DFT results

r²SCAN+rVV10 run on single N adatom on unpassivated W-terminated WC(0001) finished: distance to the nearest W atom (at its lowest site) = 2.01 Å, height above the clean surface's outermost atom (at its lowest site) = 1.18 Å, Bader charge (at its lowest site) = -1.34 e, magnitude of its Hirshfeld spin moment (at its lowest site) = 0.00 μB